{"compound": "amorphous Sb29Se71", "method": "r²SCAN+rVV10", "density [g/cm3]": 4.902, "average atomic coordination": 2.330, "average distance between bonded atoms [angstrom]": 2.562}